Computed values

DFT (r2SCAN) run on MnOF (P4₁2₁2, No. 92) (remark: not the ground state) finished: maximum spin magnetic moment on a single atom = 3.517 μB
DFT (PBEsol) run on AlCu₄ (R3̄m, No. 166), strained +1.8% in shear between [0001] and [112̄0] finished: mean NN distance = 2.512 Å, distance from copper to the closest atom in its first coordination shell = 2.495 Å, longest center-to-vertex distance in the Cu coordination polyhedron = 2.613 Å
TPSS run on ordered Sn₀.₅Ge₀.₅S₀.₅Te₀.₅ (Pm, No. 6) finished: hole effective mass (harmonic mean over directions) = 0.276 m0
PET-OMat-S (machine-learned potential) run on Sc2Ni4SiGeC2 (Amm2) finished: volume = 13 Å³ per atom
hybrid DFT (HSE06) run on ScAuAg (I4mm) finished: elastic constant C13 = 74.96 GPa, elastic constant C33 = 198.4 GPa, elastic constant C44 = 57.41 GPa, Hill-averaged Poisson ratio = 0.304
HLE17 run on BiMg₂SbO₆ (R3̄, No. 148) finished: theoretical energy band gap = 3.1 eV
mBEEF run on SiSe₂ (P3̄m1, No. 164) finished: 50th-percentile optical transition energy = 5.779 eV
MACE-MPA-0 (machine-learned potential) run on pyrite-type PtO₂, under biaxial strain of +1.2% in the (111) plane finished: volume = 11 Å³ per atom